Calculated properties

[r²SCAN] Ca on Ga's site with added H near the interface of Al2O3 on GaN(0001), d = 3.3 Å into GaN, interface 1: Ga-polar GaN(0001)/Al2O3 (remark: one site in one model; one charge is only metastable; involves a charge at which the stack's own anions bond to each other; the same calculation in HSE06 missed its lab check): (+2/+1) charge transition level above the VBM of GaN = -0.25 eV
[r²SCAN] O on N's site with added H near the interface of pseudomorphic Al0.25Ga0.75N on GaN(0001), d = 4.2 Å into GaN, interface 1: Ga-polar GaN(0001)/Al0.25Ga0.75N (remark: one site in one model; the passivant doesn't stay bonded at the defect; the same calculation in HSE06 missed its lab check): (+2/0) charge transition level above the VBM of GaN = 1.73 eV
[r²SCAN] N on O's site near the interface of SiO2 on the polar faces of GaN, 1.3 Å into the amorphous SiO2 from interface 1, the Ga face, (0001), of GaN against SiO2, at a site bonded to 1 Ga + 1 Si (remark: one site in one model; a metastable level in HSE06; includes a wider rearrangement of the stack; not converged with the cell's size; the same calculation in HSE06 missed its lab check): (+3/+2) charge transition level above the VBM of GaN = 0.88 eV
[HSE06] nitrogen vacancy near the HfO2/GaN(0001) interface, 1.5 Å into GaN from interface 1, Ga-polarity (0001) face of GaN touching HfO2, 4 bonds to Ga (remark: one site in one model; one charge is only metastable; not converged with the cell's size; this method missed its lab check): (-1/-2) charge transition level above the VBM of GaN = 3.83 eV, trap level (-1/-2) below EC of GaN = -0.62 eV, thermodynamic charge-state transition energy (-1/-2) measured from the valence band top of amorphous HfO2 = 4.89 eV, thermodynamic transition level (-1/-2), energy below the conduction band minimum of amorphous HfO2 = 0.66 eV, (-1/-3) charge transition level above the VBM of GaN = 3.79 eV, trap level (-1/-3) below EC of GaN = -0.58 eV
[HISS] an O vacancy with 2 N in place of 2 O beside it near the interface of Al2SiO5 on GaN(0001), 0.8 Å into the amorphous Al2SiO5 from interface 1, the Ga face, (0001), of GaN against Al2SiO5 (remark: one site in one model; involves a charge at which two N have bonded as N2 or its anion; the defect moves or rebonds away from this site; includes a wider rearrangement of the stack; an unsure charge correction; its depth differs with its charge; the same calculation in HSE06 missed its lab check): (+3/0) charge transition level above the VBM of GaN = 2.03 eV
[TASK] Si replacing Ga near the interface of Si3N4 on the polar GaN surfaces, d = 0.8 Å into GaN, interface 1: Ga-polar GaN(0001)/Si3N4 (remark: one site in one model; one charge is only metastable; the same calculation in HSE06 missed its lab check): (+1/0) charge transition level above the VBM of GaN = 3.39 eV, (0/-1) charge transition level above the VBM of GaN = 3.45 eV
[HISS] V_N near the interface of coherently strained Al0.5Ga0.5N on GaN(0001), 6.0-Å depth in Al0.5Ga0.5N relative to interface 1, where Al0.5Ga0.5N meets the (0001) Ga-face of GaN, 2 bonds to Al and 2 to Ga (remark: one site in one model; the same calculation in HSE06 missed its lab check): (+3/+1) charge transition level above the VBM of GaN = 1.14 eV, (+1/0) charge transition level above the VBM of GaN = 3.88 eV